Relaxed structures from a DFT study of interstitial Mn in YAl3N4 (Cm)

They can include metastable forms and reference structures, such as a clean host or a free molecule. Learned potentials proposed many of the starting structures, and made any amorphous part.

A periodic cell (Al27MnN36Y9, charge -1, atomic moments summing to 2.1 μB), relaxed in r2SCAN with forces of up to 0.27 eV/Å left:
73
Lattice="0 -9.8123 0 9.1326 0 5.0285 -8.6343 -4.9061 5.0669" pbc="T T T"
Y 0.047 -3.351 0.03
N 0.037 -8.26 1.406
N 0.193 -5.01 1.375
N 0.153 -1.695 1.375
N 2.804 -9.819 1.579
Al 1.851 -1.69 2.141
Al 1.849 -4.976 2.216
Al 1.624 -8.3 2.315
N 2.779 -6.675 2.266
Al -1.399 -8.207 2.523
Al -1.314 -4.96 2.473
Al -1.36 -1.654 2.472
N -1.25 -3.303 3.431
N 4.757 -1.657 3.441
N -1.324 -9.875 3.522
N 4.934 -8.234 3.536
N -1.243 -6.563 3.49
N 4.869 -4.917 3.477
N -4.613 -9.629 3.711
Al -5.485 -11.263 3.915
N -4.652 -6.518 3.92
N -4.646 -3.292 3.865
N 1.223 -4.903 4.049
N 1.25 -1.659 4.001
N 1.113 -8.26 4.109
Al -5.533 -4.91 4.318
Al -5.532 -8.146 4.393
Al 6.502 -8.173 4.534
Al 0.338 -6.556 4.545
Al 6.459 -4.938 4.497
Al 0.353 -3.288 4.499
Al 6.379 -1.647 4.457
Al 0.284 -9.872 4.567
Y 3.204 -8.086 4.849
Y 3.247 -4.922 4.948
Y 3.221 -11.429 5.026
Y -2.692 -13.001 5.135
Y -8.275 -11.543 5.076
Y -2.892 -9.92 5.119
Y -2.752 -6.545 5.066
Y -8.546 -4.964 5.085
Mn -5.338 -12.474 5.771
N 3.376 -9.692 6.229
N 3.361 -6.543 6.327
N 3.424 -3.309 6.309
N -2.565 -8.208 6.372
N -2.533 -4.913 6.402
N -2.355 -11.439 6.535
N 0.109 -9.771 6.524
N 6.083 -8.13 6.485
N 0.086 -6.55 6.532
N 6.082 -4.926 6.492
N 0.119 -3.309 6.494
N 6.03 -1.62 6.461
N -5.796 -8.239 6.567
Al 5.101 -9.698 6.966
Al -0.868 -8.19 7.134
Al 5.072 -6.542 7.075
Al 5.126 -3.308 7.056
Al -0.68 -11.435 7.228
Al -0.837 -4.914 7.152
Al 1.861 -9.696 7.328
Al 1.879 -3.298 7.349
Al 1.86 -6.536 7.428
Al -3.985 -8.205 7.543
Al -3.845 -11.51 7.641
Al -3.973 -4.893 7.553
N 1.965 -11.389 8.114
N 1.976 -8.14 8.449
N 1.983 -4.892 8.393
N -1.36 -8.176 9.019
N -1.32 -4.943 9.037
N -1.19 -11.451 9.116

A periodic cell (Al27MnN36Y9, atomic moments summing to 2.9 μB), relaxed in r2SCAN with forces of up to 0.30 eV/Å left:
73
Lattice="0 -9.8123 0 9.1326 0 5.0285 -8.6343 -4.9061 5.0669" pbc="T T T"
Y 0.048 -3.321 0.04
N 0.041 -8.219 1.411
N 0.205 -4.998 1.365
N 0.176 -1.656 1.366
Al 1.871 -1.668 2.127
N 2.794 -6.652 2.212
Al 1.856 -4.959 2.217
Al 1.617 -8.242 2.327
Al -1.397 -8.19 2.521
Al -1.3 -4.958 2.463
Al -1.338 -1.637 2.456
N -1.21 -3.289 3.397
N 4.751 -1.66 3.45
N -1.295 -9.86 3.504
N 4.911 -8.233 3.524
N -1.238 -6.548 3.499
N 4.852 -4.9 3.496
Al -5.528 -11.32 3.827
N -4.612 -9.705 3.768
N -4.654 -6.544 3.918
N -4.578 -3.28 3.905
N 1.243 -4.9 4.047
N 1.279 -1.643 3.99
N 1.131 -8.241 4.117
Al -5.525 -4.936 4.306
Al -5.534 -8.175 4.411
Al 6.48 -8.183 4.531
Al 6.448 -4.925 4.502
Al 0.385 -3.277 4.467
Al 6.382 -1.646 4.461
Al 0.306 -9.863 4.553
Al 0.344 -6.544 4.559
Y 3.209 -8.119 4.889
Y 3.233 -11.44 5.045
Y 3.252 -4.913 4.985
Y -2.586 -13.062 5.119
Y -8.342 -11.534 5.059
Y -2.831 -9.88 5.1
Y -2.759 -6.55 5.068
Y -8.537 -4.919 5.088
Mn -5.336 -12.543 5.737
N 3.375 -9.721 6.278
N 3.363 -6.554 6.336
N -2.566 -8.2 6.383
N -2.54 -4.927 6.419
N 3.426 -3.301 6.363
N -2.45 -11.446 6.495
N 0.072 -9.783 6.511
N 6.073 -8.142 6.494
N 0.092 -6.551 6.541
N 6.085 -4.933 6.498
N 0.076 -3.304 6.466
N 6.04 -1.623 6.468
N -5.813 -14.677 6.604
N -5.79 -8.23 6.553
Al 5.108 -9.719 6.996
Al -0.871 -8.181 7.142
Al 5.074 -6.553 7.079
Al 5.154 -3.31 7.056
Al -0.747 -11.435 7.203
Al -0.839 -4.932 7.165
Al 1.823 -9.71 7.329
Al 1.832 -3.311 7.338
Al 1.863 -6.551 7.44
Al -3.995 -8.202 7.543
Al -3.97 -4.909 7.575
Al -3.87 -11.486 7.685
N 1.911 -11.409 8.115
N 1.99 -4.895 8.389
N 1.976 -8.166 8.452
N -1.361 -8.174 9.024
N -1.323 -4.939 9.044
N -1.241 -11.452 9.088

A periodic cell (Al27MnN36Y9, charge -2, atomic moments summing to 1.6 μB), relaxed in r2SCAN with forces of up to 0.20 eV/Å left:
73
Lattice="0 -9.8123 0 9.1326 0 5.0285 -8.6343 -4.9061 5.0669" pbc="T T T"
N 0.032 -8.283 1.419
N 0.163 -5.025 1.371
N 0.152 -1.657 1.369
N 2.809 -3.317 1.601
N 2.759 -6.732 2.25
Al 1.815 -5.005 2.228
Al 1.774 -1.674 2.277
Al 1.587 -8.367 2.415
N 2.77 -9.868 2.46
Al -1.408 -8.21 2.538
Al -1.372 -4.952 2.451
Al -1.365 -1.647 2.475
Al 4.671 -9.798 2.601
N 4.872 -4.946 3.448
N -1.317 -3.317 3.416
N -1.366 -9.873 3.53
N -1.321 -6.54 3.489
N 4.895 -1.702 3.474
N 5.004 -8.205 3.59
N -4.651 -9.638 3.687
N -4.642 -3.176 3.711
Al -5.544 -11.271 3.827
N -4.677 -6.481 3.809
Al -5.558 -4.806 3.988
N 1.095 -11.524 4.086
N 1.183 -4.923 4.054
N 0.994 -8.217 4.174
Al -5.552 -8.104 4.264
Al 6.464 -4.944 4.47
Al 0.268 -3.323 4.513
Al 6.457 -1.648 4.482
Al 0.219 -9.871 4.596
Al 6.555 -8.176 4.562
Al 0.261 -6.543 4.559
Y 3.189 -11.356 4.849
Y 3.164 -8.132 4.762
Y 3.239 -4.907 4.915
Y -8.375 -4.937 5.043
Y -8.274 -11.568 5.077
Y -2.93 -9.911 5.102
Y -8.541 -8.246 5.109
Y -2.837 -6.52 5.075
Y -2.787 -13.067 5.155
Mn -5.443 -12.588 5.72
N 3.357 -9.711 6.203
N 3.357 -6.579 6.246
N 3.398 -3.219 6.19
N -2.591 -8.213 6.348
N 6.045 -4.91 6.43
N 6.069 -1.593 6.436
N -2.41 -11.448 6.491
N 0.045 -9.776 6.529
N 6.096 -8.136 6.487
N 0.021 -6.556 6.515
N -2.549 -4.937 6.458
N 0.028 -3.303 6.467
Al 5.092 -9.702 6.928
Al 5.116 -3.23 6.945
Al 5.071 -6.555 6.994
Al -0.897 -8.187 7.129
Al -0.736 -11.442 7.215
Al -0.84 -4.916 7.18
Al 1.816 -3.242 7.203
Al 1.815 -9.705 7.277
Al 1.817 -6.547 7.307
Al -3.869 -11.554 7.631
Al -3.974 -8.208 7.57
N 1.898 -11.387 8.074
N 1.932 -4.87 8.136
N 1.944 -8.123 8.385
N -1.312 -8.2 9.024
N -1.174 -11.446 9.108
N -1.231 -4.935 9.072

A periodic cell (Al27MnN36Y9, charge -2, atomic moments summing to 3 μB), relaxed in r2SCAN with forces of up to 0.17 eV/Å left:
73
Lattice="0 -9.8123 0 9.1326 0 5.0285 -8.6343 -4.9061 5.0669" pbc="T T T"
N 0.248 -4.965 1.373
N 0.244 -1.606 1.368
N -0.013 -8.201 1.469
N 2.811 -3.278 2.308
Al 1.798 -4.938 2.405
Al 1.791 -1.627 2.403
N 2.808 -9.733 2.481
Al 1.476 -8.214 2.539
N 2.813 -6.641 2.454
Al -1.295 -4.928 2.468
Al -1.297 -1.626 2.47
Al -1.462 -8.185 2.569
Al 4.767 -9.789 2.685
Al 4.779 -6.577 2.685
Al 4.7 -3.278 2.655
Al -5.431 -8.154 3.374
N -1.246 -3.28 3.405
N -1.395 -9.853 3.542
N -1.389 -6.514 3.535
N 5.014 -4.92 3.549
N -4.446 -3.254 3.53
N 5.016 -1.634 3.543
N -4.644 -9.804 3.639
N 5.054 -8.183 3.616
N -4.63 -6.513 3.652
Al -5.5 -11.533 3.9
Al -5.502 -4.789 3.917
N 1.061 -11.429 4.169
N 1.071 -4.942 4.173
N 0.946 -8.183 4.283
Al 6.594 -4.928 4.498
Al 6.593 -1.618 4.495
Al 0.167 -9.843 4.647
Al 6.61 -8.182 4.578
Al 0.171 -6.524 4.643
Al 0.276 -3.279 4.552
Y 3.18 -8.175 4.75
Y 3.225 -4.938 4.832
Y 3.215 -1.6 4.816
Y -2.76 -13.084 5.057
Y -8.259 -11.533 5.082
Y -2.965 -9.838 5.115
Y -8.351 -8.195 5.081
Y -2.952 -6.521 5.113
Y -8.254 -4.853 5.074
Mn -5.486 -13.039 6.017
N 3.422 -3.267 6.138
N 3.386 -9.762 6.208
N 3.394 -6.598 6.222
N -2.547 -11.458 6.444
N -2.611 -8.182 6.415
N -2.563 -4.897 6.441
N 6.176 -4.918 6.392
N 6.178 -1.623 6.39
N 6.081 -8.176 6.487
N -0.001 -3.273 6.482
N -0.022 -9.816 6.559
N -0.031 -6.538 6.556
Al 5.206 -3.267 6.808
Al 5.163 -9.861 6.873
Al 5.169 -6.488 6.884
Al -0.836 -11.463 7.191
Al 1.779 -9.827 7.228
Al -0.891 -8.18 7.168
Al 1.774 -6.518 7.226
Al -0.847 -4.888 7.189
Al 1.821 -3.268 7.176
N 1.948 -11.454 8.104
N 1.952 -4.891 8.098
N 1.912 -8.169 8.197
N -1.138 -11.465 9.089
N -1.176 -8.179 9.071
N -1.135 -4.895 9.086

A periodic cell (Al27MnN36Y9, charge -2, atomic moments summing to 4 μB), relaxed in r2SCAN with forces of up to 0.17 eV/Å left:
73
Lattice="0 -9.8123 0 9.1326 0 5.0285 -8.6343 -4.9061 5.0669" pbc="T T T"
N 0.234 -4.996 1.388
N 0.228 -1.677 1.397
N 0.073 -8.264 1.453
N 2.817 -6.687 2.261
Al 1.644 -8.357 2.438
Al 1.796 -4.965 2.404
Al 1.778 -1.705 2.434
Al -1.404 -8.202 2.539
Al -1.308 -4.961 2.465
N 2.817 -3.337 2.529
Al -1.297 -1.639 2.49
N 2.813 -9.889 2.578
Al 4.718 -9.847 2.693
Al 4.812 -6.59 2.698
Al 4.71 -3.304 2.684
N -1.25 -3.317 3.409
N -1.393 -9.855 3.54
N -1.368 -6.551 3.517
Al -5.539 -11.277 3.573
N -4.601 -9.689 3.569
N 5.042 -8.209 3.584
N -4.634 -6.439 3.636
N 5.015 -4.96 3.576
N 5.027 -1.676 3.582
N -4.56 -3.14 3.774
Al -5.53 -8.089 3.861
Al -5.563 -4.821 3.908
N 1.029 -11.474 4.202
N 1.002 -8.214 4.199
N 1.095 -4.992 4.177
Al 6.606 -8.185 4.546
Al 6.591 -4.929 4.535
Al 0.291 -3.327 4.544
Al 6.582 -1.651 4.537
Al 0.18 -9.848 4.617
Al 0.201 -6.578 4.605
Y 3.188 -8.169 4.764
Y 3.206 -1.616 4.811
Y 3.238 -4.833 4.861
Y -8.241 -11.555 5.095
Y -2.98 -9.872 5.104
Y -8.321 -8.235 5.077
Y -2.935 -6.569 5.092
Y -8.286 -4.934 5.084
Y -2.637 -3.305 5.099
Mn -5.342 -12.463 5.637
N 3.383 -9.786 6.172
N 3.382 -6.538 6.15
N 3.44 -3.22 6.28
N -2.631 -8.223 6.422
N 6.126 -8.136 6.439
N -2.607 -4.95 6.444
N 6.141 -4.888 6.449
N -2.524 -11.48 6.455
N -0.039 -9.794 6.524
N -0.041 -6.561 6.522
N -0.047 -3.307 6.472
N 6.161 -1.609 6.455
Al 5.164 -9.742 6.836
Al 5.121 -6.506 6.879
Al 5.205 -3.237 6.934
Al -0.808 -11.443 7.199
Al 1.756 -9.735 7.165
Al -0.903 -8.186 7.171
Al 1.79 -6.518 7.182
Al -0.871 -4.942 7.192
Al 1.762 -3.256 7.185
N 1.852 -11.391 8.05
N 1.915 -8.131 8.131
N 1.914 -4.878 8.089
N -1.129 -11.462 9.101
N -1.178 -8.196 9.08
N -1.159 -4.923 9.086

A periodic cell (Al27MnN36Y9, charge +7), relaxed in r2SCAN with forces of up to 0.19 eV/Å left:
73
Lattice="0 -9.8123 0 9.1326 0 5.0285 -8.6343 -4.9061 5.0669" pbc="T T T"
N -0.126 -1.632 1.197
N 0.179 -8.132 1.54
N 0.182 -4.953 1.539
Al 1.985 -8.165 1.99
Al 1.986 -4.92 1.99
Al 1.534 -1.634 1.979
Al -1.39 -11.448 2.521
Al -1.35 -8.198 2.533
Al -3.491 -6.541 2.482
Al -1.348 -4.888 2.532
N 4.975 -8.155 3.383
N -1.833 -6.543 3.417
N 4.98 -4.94 3.38
N 5.025 -1.64 3.427
N -1.212 -9.8 3.497
N -1.207 -3.286 3.493
N -4.986 -6.545 3.725
N 1.258 -1.635 3.841
N -4.621 -9.834 3.884
N -4.62 -3.256 3.884
N 1.452 -8.007 4.012
N 1.447 -5.067 4.005
Al -5.659 -8.37 4.298
Al -5.657 -4.72 4.295
Al -5.47 -11.452 4.394
Al 0.367 -9.899 4.503
Al 6.525 -8.04 4.544
Al 6.525 -5.052 4.544
Al 0.374 -3.196 4.497
Al 6.576 -1.637 4.697
Y 3.279 -1.63 4.805
Mn 1.221 -6.541 4.899
Y -8.538 -14.61 5.105
Y -2.743 -9.726 5.078
Y -8.544 -8.283 5.108
Y 3.645 -8.179 5.114
Y 3.631 -4.887 5.095
Y -2.74 -3.366 5.072
Y -8.438 -11.446 5.158
Al -1.666 -6.546 5.239
N 2.547 -6.532 5.969
Y -4.377 -6.544 6.132
N -6.097 -8.122 6.231
N 0.019 -6.546 6.157
N -6.099 -4.965 6.227
N -2.456 -11.455 6.318
N 3.399 -9.886 6.266
N -2.31 -7.941 6.26
N -2.308 -5.15 6.26
N 3.401 -3.188 6.263
N 0.194 -9.871 6.424
N 5.969 -8.175 6.437
N 5.969 -4.908 6.436
N 0.195 -3.219 6.422
N -5.714 -11.45 6.475
N 6.069 -1.635 6.541
Al -0.78 -11.452 7.1
Al 5.082 -9.883 7.099
Al -0.528 -8.267 7.093
Al -0.526 -4.822 7.093
Al 5.08 -3.202 7.098
Al -3.91 -11.454 7.436
Al 1.91 -9.91 7.364
Al 1.912 -3.179 7.361
Al 2.405 -6.546 7.808
Al -2.985 -8.22 7.949
Al -2.985 -4.871 7.949
N 1.873 -8.242 8.298
N 1.873 -4.85 8.292
N 2.04 -11.452 8.444
N -1.359 -8.225 8.937
N -1.359 -4.863 8.937
N -1.18 -11.452 9.025

A periodic cell (Al27MnN36Y9, charge +5), relaxed in r2SCAN with forces of up to 0.20 eV/Å left:
73
Lattice="0 -9.8123 0 9.1326 0 5.0285 -8.6343 -4.9061 5.0669" pbc="T T T"
N -0.114 -1.632 1.228
N 0.147 -8.126 1.481
N 0.151 -4.956 1.485
Al 1.933 -8.174 2.004
Al 1.937 -4.91 2.006
Al 1.555 -1.633 1.992
Al -1.381 -11.447 2.537
Al -1.345 -8.192 2.525
Al -3.495 -6.544 2.492
Al -1.345 -4.892 2.526
N 4.994 -8.14 3.391
N -1.822 -6.543 3.441
N 4.997 -4.946 3.392
N 5.025 -1.639 3.441
N -1.193 -9.795 3.497
N -1.192 -3.288 3.497
N -4.992 -6.545 3.728
N -4.613 -9.822 3.901
N -4.612 -3.265 3.903
N 1.276 -1.634 3.856
N 1.441 -8.115 3.971
N 1.452 -4.964 3.975
Al -5.666 -8.351 4.3
Al -5.667 -4.737 4.3
Al -5.461 -11.45 4.408
Al 0.411 -9.858 4.489
Al 0.412 -3.225 4.489
Al 6.513 -8.036 4.568
Al 6.518 -5.05 4.567
Mn 1.206 -6.539 4.736
Al 6.567 -1.636 4.704
Y 3.287 -1.643 4.837
Y 3.543 -8.199 5.035
Y 3.558 -4.899 5.048
Y -8.548 -14.629 5.101
Y -8.441 -11.444 5.123
Y -2.721 -9.717 5.072
Y -8.547 -8.264 5.108
Y -2.72 -3.368 5.072
Al -1.603 -6.545 5.279
N 2.545 -6.547 5.947
Y -4.351 -6.544 6.115
N -6.099 -8.116 6.243
N 0.027 -6.544 6.206
N -6.1 -4.968 6.241
N -2.459 -11.449 6.309
N 3.409 -9.882 6.277
N -2.331 -7.942 6.268
N -2.33 -5.146 6.267
N 3.411 -3.211 6.281
N 0.196 -9.861 6.431
N 0.194 -3.227 6.43
N -5.731 -11.449 6.487
N 5.999 -8.177 6.465
N 5.999 -4.908 6.465
N 6.068 -1.636 6.554
Al -0.78 -11.45 7.092
Al 5.079 -9.861 7.103
Al -0.492 -8.218 7.088
Al -0.498 -4.871 7.083
Al 5.08 -3.223 7.105
Al -3.906 -11.449 7.44
Al 1.92 -9.901 7.37
Al 1.919 -3.193 7.369
Al 2.328 -6.545 7.738
Al -2.979 -8.225 7.955
Al -2.982 -4.862 7.955
N 1.875 -8.255 8.323
N 1.876 -4.838 8.323
N 2.061 -11.454 8.433
N -1.193 -11.45 9.021
N -1.364 -8.217 8.953
N -1.368 -4.868 8.951

A periodic cell (Al27MnN36Y9, charge +5, net moment 2 μB), relaxed in HSE06 with forces of up to 0.14 eV/Å left:
73
Lattice="0 -9.8123 0 9.1326 0 5.0285 -8.6343 -4.9061 5.0669" pbc="T T T"
Y 0.121 -3.228 0.098
N -0.558 -8.393 1.06
N 2.28 -9.664 1.278
N 0.103 -4.915 1.339
N 0.201 -1.432 1.412
Al 1.792 -4.913 2.112
Al 1.914 -1.749 2.136
Al 0.622 -9.273 2.275
Al -1.321 -4.924 2.502
Al -1.317 -1.61 2.492
Al -1.604 -8.108 2.589
N 4.449 -8.137 2.703
N -1.231 -3.249 3.428
N 4.766 -1.637 3.438
N -1.067 -9.764 3.459
N -1.246 -6.54 3.495
N 4.886 -4.914 3.52
N -4.618 -9.814 3.944
N 1.206 -8.31 3.858
N 1.3 -4.951 3.938
N 6.902 -9.74 4.015
N 7.162 -6.604 3.996
N -4.701 -6.499 3.972
N 1.332 -1.618 3.957
Al -5.603 -11.338 4.357
Al 0.415 -6.63 4.402
Al -5.705 -4.989 4.43
Al 0.435 -3.273 4.392
Al -5.509 -8.178 4.468
Al 6.465 -4.836 4.6
Al 6.313 -1.698 4.564
N -4.891 -13.094 4.698
Al 0.447 -9.849 4.715
Y 3.258 -8.187 4.733
Y 3.253 -4.866 5.02
Y -2.675 -13.058 5.114
Y -8.439 -11.506 5.142
Y -2.659 -9.834 5.059
Al 6.871 -8.182 5.085
Y -2.767 -6.533 5.089
Y 3.251 -1.662 5.062
N -6.176 -11.424 6.247
N 3.346 -9.726 6.237
N 3.368 -6.611 6.197
N -2.244 -4.906 6.326
N -2.202 -11.434 6.361
N -2.516 -8.2 6.401
N 0.222 -6.626 6.449
N 0.335 -3.265 6.395
Mn -5.46 -12.993 6.499
N 6.087 -11.403 6.539
N -5.803 -8.216 6.547
N 6.097 -4.934 6.539
N 3.571 -3.273 6.496
N 0.192 -9.774 6.592
N 5.881 -8.136 6.691
Al -0.502 -4.921 6.77
Al 5.312 -3.273 6.863
Al -0.532 -11.473 7.115
Al 4.977 -9.775 7.116
Al 4.962 -6.514 7.136
Al -0.812 -8.164 7.17
Al 1.93 -9.736 7.447
Al 1.949 -6.633 7.372
Al 1.989 -3.271 7.435
Al -3.966 -8.216 7.537
Al -3.11 -11.429 7.902
Al -3.173 -4.901 7.862
N 1.969 -4.934 8.304
N 1.96 -11.428 8.351
N 2.021 -8.164 8.502
N -1.301 -8.11 9.093
Y 0.37 -5.107 9.754

A periodic cell (Al27MnN36Y9, charge +4, net moment 3 μB), relaxed in HSE06 with forces of up to 0.14 eV/Å left:
73
Lattice="0 -9.8123 0 9.1326 0 5.0285 -8.6343 -4.9061 5.0669" pbc="T T T"
Y 0.016 -6.612 0.072
Y 0.018 -3.202 0.073
N 0.136 -4.908 1.312
N 2.732 -9.812 1.545
N 0.203 -8.359 1.453
N 0.203 -1.455 1.454
Al 2.123 -8.039 2.054
Al 1.847 -4.906 2.076
Al 2.125 -1.773 2.054
Al -1.473 -8.101 2.419
Al -1.372 -4.909 2.425
Al -1.472 -1.717 2.418
Mn 0.586 -9.813 2.593
N -1.086 -9.815 3.405
N 4.646 -8.15 3.401
N -1.228 -6.549 3.407
N -1.227 -3.269 3.406
N 4.647 -1.666 3.401
N 4.741 -4.909 3.468
N 1.248 -11.295 3.91
N 1.247 -8.327 3.91
N 1.273 -4.906 3.933
N -4.622 -9.811 3.951
N 7.23 -6.57 3.996
N -4.662 -6.534 3.975
N -4.662 -3.276 3.975
N 7.231 -3.239 3.996
Al 6.271 -8.161 4.433
Al -5.554 -4.905 4.402
Al 6.271 -1.649 4.434
Al -5.517 -11.439 4.451
Al -5.517 -8.184 4.451
Al 0.353 -6.526 4.458
Al 6.339 -4.905 4.505
Al 0.354 -3.286 4.458
Al 0.482 -9.811 4.927
Y -2.731 -13.071 5.047
Y -2.677 -9.814 5.018
Y -2.732 -6.558 5.047
Y 3.21 -4.906 5.041
Y 3.206 -11.45 5.056
Y 3.206 -8.178 5.056
N -2.548 -11.418 6.38
N 3.286 -9.814 6.394
N -2.549 -8.211 6.38
N 3.329 -6.55 6.379
N -2.606 -4.908 6.357
N 3.329 -3.265 6.38
N -5.777 -11.378 6.5
N -5.777 -8.247 6.499
N 5.987 -8.184 6.489
N 0.086 -6.558 6.476
N 6.005 -4.906 6.514
N 0.086 -3.255 6.475
N 5.987 -1.628 6.489
N 0.087 -9.812 6.702
Al 5.004 -9.812 7.117
Al 5.02 -6.518 7.132
Al -0.895 -4.906 7.066
Al 5.02 -3.294 7.132
Al -0.885 -11.475 7.202
Al -0.886 -8.15 7.202
Al -3.988 -11.395 7.52
Al -3.988 -8.234 7.52
Al 1.854 -6.56 7.478
Al 1.854 -3.258 7.478
Al 1.886 -9.815 7.609
Al -3.991 -4.908 7.555
N 1.959 -4.909 8.448
N 1.961 -11.469 8.54
N 1.96 -8.162 8.539
N -1.528 -4.904 8.945
Y 0.401 -4.908 9.908

A periodic cell (Al27MnN36Y9, charge +3, net moment 2 μB), relaxed in HSE06 with forces of up to 0.13 eV/Å left:
73
Lattice="0 -9.8123 0 9.1326 0 5.0285 -8.6343 -4.9061 5.0669" pbc="T T T"
Y 0.002 -6.591 0.045
Y 0.004 -3.226 0.046
N 0.135 -4.908 1.321
N 0.194 -8.285 1.437
N 0.193 -1.529 1.436
N 2.696 -9.811 1.545
Al 2.05 -8.007 2.052
Al 1.845 -4.906 2.075
Al 2.049 -1.805 2.053
Al -1.441 -8.101 2.429
Al -1.365 -4.91 2.437
Al -1.441 -1.717 2.428
Mn 0.619 -9.813 2.583
N -1.094 -9.816 3.408
N 4.662 -8.156 3.41
N -1.235 -6.541 3.43
N -1.236 -3.278 3.429
N 4.662 -1.661 3.411
N 4.732 -4.908 3.465
N 1.253 -11.34 3.913
N -4.62 -9.811 3.945
N 1.251 -8.284 3.912
N 1.276 -4.905 3.937
N 7.216 -6.56 3.98
N -4.659 -6.534 3.979
N -4.659 -3.275 3.979
N 7.216 -3.249 3.981
Al 6.284 -8.168 4.441
Al -5.554 -4.905 4.418
Al 6.284 -1.642 4.441
Al -5.518 -11.436 4.451
Al -5.518 -8.187 4.451
Al 0.362 -6.531 4.46
Al 6.331 -4.906 4.497
Al 0.362 -3.281 4.46
Al 0.443 -9.813 4.846
Y -2.68 -9.813 5.009
Y 3.202 -8.17 5.048
Y 3.209 -4.91 5.045
Y 3.202 -1.642 5.05
Y -2.732 -13.083 5.061
Y -2.732 -6.545 5.06
N -2.552 -11.417 6.377
N 3.305 -9.813 6.384
N -2.552 -8.21 6.377
N 3.332 -6.549 6.383
N -2.607 -4.908 6.387
N 3.332 -3.267 6.383
N -5.77 -11.376 6.498
N -5.77 -8.248 6.498
N 6.001 -8.178 6.497
N 0.084 -6.554 6.485
N 6.008 -4.906 6.513
N 0.084 -3.258 6.485
N 6 -1.634 6.497
N 0.092 -9.812 6.657
Al 5.019 -9.812 7.11
Al 5.028 -6.522 7.133
Al -0.889 -4.906 7.1
Al 5.027 -3.29 7.133
Al -0.883 -11.468 7.188
Al -0.883 -8.157 7.188
Al -3.992 -11.403 7.521
Al -3.992 -8.226 7.521
Al 1.853 -6.555 7.483
Al -4.028 -4.909 7.55
Al 1.853 -3.263 7.483
Al 1.889 -9.815 7.581
N 1.968 -11.463 8.524
N 1.969 -8.168 8.524
N 1.963 -4.909 8.457
N -1.488 -4.904 8.978
Y 0.444 -4.906 9.978

A periodic cell (Al27MnN36Y9, charge +2, net moment 1 μB), relaxed in HSE06:
73
Lattice="0 -9.8123 0 9.1326 0 5.0285 -8.6343 -4.9061 5.0669" pbc="T T T"
Y -0.002 -6.574 0.034
Y -0.001 -3.213 0.034
N 0.144 -4.894 1.322
N 0.192 -8.247 1.399
N 0.192 -1.54 1.399
Al 2.012 -8.014 2.041
Al 2.012 -1.77 2.04
Al 1.85 -4.892 2.078
Al -1.398 -8.116 2.446
Al -1.351 -4.895 2.439
Al -1.398 -1.674 2.445
Mn 0.665 -9.799 2.555
N -1.115 -9.801 3.443
N 4.675 -8.15 3.414
N -1.226 -6.524 3.427
N -1.225 -3.266 3.427
N 4.675 -1.64 3.414
N 4.726 -4.895 3.457
N 1.252 -11.361 3.937
N -4.631 -9.797 3.943
N 1.252 -8.235 3.937
N 1.284 -4.891 3.944
N -4.646 -13.071 3.974
N -4.646 -6.523 3.974
N 7.209 -6.542 3.97
N 7.209 -3.241 3.97
Al 6.293 -8.159 4.447
Al -5.543 -4.891 4.444
Al 6.293 -1.625 4.447
Al -5.517 -11.427 4.454
Al -5.517 -8.169 4.454
Al 0.374 -6.525 4.46
Al 6.326 -4.892 4.488
Al 0.375 -3.258 4.46
Al 0.406 -9.798 4.799
Y 3.199 -11.436 5.04
Y -2.697 -9.801 5.012
Y 3.2 -8.164 5.04
Y 3.214 -4.893 5.046
Y -2.717 -13.065 5.053
Y -2.718 -6.536 5.053
N -2.554 -11.411 6.38
N 3.321 -9.8 6.381
N -2.554 -8.19 6.38
N 3.343 -6.539 6.379
N -2.597 -4.895 6.381
N 3.343 -3.248 6.379
N -5.772 -11.373 6.504
N -5.772 -8.224 6.504
N 6.016 -8.166 6.501
N 0.09 -6.535 6.497
N 6.014 -4.892 6.508
N 0.09 -3.25 6.497
N 6.016 -1.618 6.501
N -5.889 -14.705 6.565
N 0.096 -9.799 6.643
Al 5.035 -9.799 7.11
Al 5.042 -6.518 7.13
Al -0.885 -4.893 7.106
Al 5.042 -3.266 7.13
Al -0.879 -11.452 7.179
Al -0.879 -8.145 7.179
Al -3.999 -11.402 7.519
Al -3.999 -8.201 7.519
Al 1.865 -6.54 7.485
Al -4.035 -4.895 7.53
Al 1.865 -3.251 7.485
Al 1.894 -9.802 7.563
N 1.976 -11.447 8.516
N 1.976 -8.156 8.516
N 1.985 -4.895 8.454
N -1.478 -14.703 8.98
Y 0.462 -4.894 9.983
